Calculated properties

Calculations on RhB (P63/mmc) with r²SCAN + SOC (remark: The undoped crystal's own electrons and holes change the coefficient by 10 μV/K or more up to 10²¹ per cm³ at 300 K, up to 10²¹ at 600 K and up to 10²¹ at 900 K, and the second set's often at heavier doping and lower temperature too. Those values hang on the overlap, and on giving electrons and holes the same relaxation time. r2SCAN can close a real gap. HSE06 gives these bands no gap) yield a undoped conductivity over relaxation time (300 K) of 470 ×10¹⁸ per Ω m s, a undoped conductivity over relaxation time (600 K) of 470 ×10¹⁸ per Ω m s and a undoped conductivity over relaxation time (900 K) of 470 ×10¹⁸ per Ω m s.

With r²SCAN, we obtain for GaAlAsP (#160) a refractive indices for light polarised (across c) of 2.990 and a refractive indices for light polarised (along c) of 3.001.

With r²SCAN + SOC, we obtain for CdZn2Se3 (Cc) a undoped Seebeck coefficient with scattering by density of states (900 K) of -795 μV/K.

With r²SCAN+rVV10, we obtain for Janus SnSeS (P3m1) (at 300 K) a median speed (heat carriers along the best direction) of 2.4 km/s and a median lifetime (heat carriers along the best direction) of 14 ps.